r2SCAN+rVV10//rev-vdW-DF2 predicts that the reaction Me-amd* + CH3CH2OH* → HMe-amd* + CH3CH2O* on Ru(0001) (HMe-amd: N,N'-dimethylacetamidine, Me-amd: N,N'-dimethylacetamidinate) (remark: the same calculation in rev-vdW-DF2 missed its lab check) has a reaction barrier referenced to the separately adsorbed reactants of 0.24 eV.
r2SCAN+rVV10//rev-vdW-DF2 predicts that the reaction CCH2CH2C* + O* → CCH2CHC* + OH* on Ir(111) (remark: the same calculation in rev-vdW-DF2 missed its lab check) has a reaction barrier referenced to the separately adsorbed reactants of 1.72 eV.